Calculated properties

Calculations on Co2Ga2Sn [#164] with revTPSS yield a mean density of states in a window of roughly ±0.4 eV centred on E_F of 0.727 states/eV per atom.